First-principles data

compound	symmetry	system	method	remark	magnetic moment [Bohr magnetons per atom]	measured
Fe3Pt4Ni	I4/mmm	-	DFT (PBEsol)	-	1.36	-
GdLuO3	P-3m1	m/n superlattice, m = 2, n = 2	MVS	-	1.40	-
MnSeTe	-	free-standing 2D crystal, parallel bilayer, Se-on-Se stacking	mTASK	-	1.03	-
MnCu4ZnAl2	P4/mmm	-	DFT (PBEsol)	-	0.39	-
Li2MnCl4	Cmmm	-	WC	-	0.71	-
MnCoSi	Pnma	-	DFT (r2SCAN)	-	1.32	-
NaTmS2	R-3m	-	DFT (PBEsol)	-	0.49	-
HfCrCu6	P4/mmm	1 + 1 superlattice	DFT (PBEsol)	doubtful	0.57	-
LaFeO3 (lanthanum ferrite)	Pm-3m	-	DFT (r2SCAN)	-	0.76	LaFeO3 (orthorhombic perovskite, Pnma): saturation moment per atom 0.0088 μB (single crystal, in a saturating field, weak ferromagnetic moment of canted antiferromagnet, bulk)
Eu4Bi2O	I4/mmm	-	DFT (PBEsol)	-	4.00	-
MgCoNiIn	F-43m	-	hybrid DFT (HSE06)	-	0.41	-
TaNbFe4Pt2	P4/mmm	2 + 2 superlattice	DFT (PBEsol)	-	0.69	-